Calculated properties

formula, system, functional, remark, log10 of the Eyring rate constant per bond (s⁻¹) at 80 °C and 1 M etchant
the aqueous cleavage of the Si-H bond of SiHF2-H by OH⁻, "3 further explicit waters, etchant at 1 mol/L, associative path", LC-ωPBE-D3(BJ)/SMD//B3LYP-D4, "this method missed its lab check; the change with temperature is unreliable; another path, with a much lower barrier, may be taken instead", 0.2